Computed values

* TaNbO5 (space group C2), N substituting for O (site 2 of 6), 5% N: HSE06 calculated gap between filled and empty levels 1.774 eV, net spin moment of the cell 1 μB, largest spin moment on one atom 0.557 μB
* TiPdSi (space group Pnma): AM05 calculated gap between filled and empty levels 0.000 eV
* trigonal In3AlAs4 (space group P3m1), neutral As on the Al site, calculated in a cell of 32 atoms: HSE06 calculated gap between filled and empty levels 0.000 eV
* orthorhombic CaPtP (space group Pmc2_1), neutral P-site vacancy (site 2 of 2), calculated in a cell of 24 atoms: HSE06 calculated gap between filled and empty levels 0.000 eV
* CuAu-ordered copper indium sulfide (space group P-4m2), Mn dopant on a Cu site, 1 out of 8: PBEsol (remark: doubtful: the moment doesn't fit the electron count, so bands are partly filled on this k-mesh) calculated gap between filled and empty levels 0.000 eV
* Ta7NbC4 (space group P3m1), B substituting for C (site 4 of 4), 8.33% B: PBEsol calculated gap between filled and empty levels 0.000 eV
* tetragonal LiBaBi (space group P4/nmm), neutral Bi-site vacancy, calculated in a cell of 24 atoms: PBEsol calculated gap between filled and empty levels 0.000 eV
* trigonal Sr6PdNi (space group P-31c), Pt dopant on a Pd site, 1 out of 4: HISS (remark: doubtful: the moment doesn't fit the electron count, so bands are partly filled on this k-mesh) calculated gap between filled and empty levels 0.000 eV, net spin moment of the cell 1.5 μB, largest spin moment on one atom 0.168 μB
* cubic MgNbOsGa (space group F-43m), neutral Nb on the Mg site, calculated in a cell of 32 atoms: DD-RSH-CAM calculated gap between filled and empty levels 0.000 eV
* orthorhombic copper(II) tantalate (space group Imm2), Co dopant on a Cu site, 1 out of 4: PBE0 calculated gap between filled and empty levels 3.441 eV, net spin moment of the cell 6 μB, largest spin moment on one atom 2.651 μB
* monoclinic ZnC4H4O4 (space group C2), N dopant on a C site (3-fold site), 1 out of 16: r²SCAN+D4 calculated gap between filled and empty levels 1.953 eV
* monoclinic Y6ScInN8 (space group P2/m), Si dopant on a N site (site 3 of 4), 1 out of 16: PBEsol calculated gap between filled and empty levels 0.000 eV